Crystal, Theory, Remark, Result
film of cubic CdSe(110) on Mg2PN3(100), r2SCAN+rVV10, -, work of separation 0.62 J m⁻²; shortest interatomic distance across the interface 2.27 Å; interface dipole (ID) 1.70 eV
Fm-3m YSe(100) on P4/nmm SnO(001), r2SCAN+rVV10, this method failed a lab check: work of separation, work of separation 0.59 J m⁻²
film of hexagonal MoS2(0001) on AgAlO2(10-10), r2SCAN+rVV10, -, work of separation 0.42 J m⁻²; shortest interatomic distance across the interface 2.99 Å; interface dipole (ID) 0.05 eV
film of Sn(101) on monoclinic ZrO2(110), r2SCAN+rVV10, this method failed a lab check: work of separation, work of separation 0.75 J m⁻²
film of HfMo2(111) on Li3Sb(111), r2SCAN+rVV10, this method failed a lab check: work of separation, work of separation 1.89 J m⁻²
film of BeS(110) on rhombohedral Al2O3(01-12), r2SCAN+rVV10, -, work of separation 1.32 J m⁻²; shortest interatomic distance across the interface 1.64 Å; interface dipole (ID) 1.86 eV
film of IrO2(101) on Li2O(111), r2SCAN+rVV10, this method failed a lab check: work of separation, work of separation 1.29 J m⁻²
W(110) on ZrC(001) (rock salt structure), r2SCAN+rVV10, -, work of separation 3.67 J m⁻²; W_ad (capped at 2γ_metal) 3.67 J m⁻²; contact angle 93 degrees; equilibrium interface separation d_eq 1.63 Å
film of Bi2MoO6(100) on InGaP2(112) [zincblende (110)], r2SCAN+rVV10, -, work of separation 0.87 J m⁻²; shortest interatomic distance across the interface 1.93 Å; interface dipole (ID) -0.21 eV
film of YB4(100) on PdSe(100), r2SCAN+rVV10, this method failed a lab check: work of separation, work of separation 2.57 J m⁻²
F-43m GaSb(110) on Pm-3m LaAlO3(110), r2SCAN+rVV10, -, work of separation 0.56 J m⁻²; shortest interatomic distance across the interface 1.92 Å; interface dipole (ID) 0.92 eV
film of AlGaN2(110) [wurtzite (10-10)] on GaSe(0001) (P63/mmc), r2SCAN+rVV10, -, work of separation 0.37 J m⁻²; shortest interatomic distance across the interface 3.31 Å; interface dipole (ID) 0.25 eV